LiGaSSe [I2₁2₁2₁] by HSE => me* 0.30 m0
K2PF5 [I4mm] by LDA => me* 1.03 m0
LiLa₂AuO₂Se₂ [P4̄m2] by MGGAC => me* 0.36 m0
AgSc2AsSe2 [I-4m2] by optB88-vdW => me* 1.23 m0
Mg₃Sn₂ZnO₆ [Pm] by rVV10 (remark: doubtful) => me* 0.69 m0
K2MgGeS4 [I-42m] by LDA => me* 0.68 m0
Pb4HgSSe4 [R3m] by GGA-PBEsol => me* 0.13 m0
Li₄CdN₂ [R3̄m] by r²SCAN => me* 0.62 m0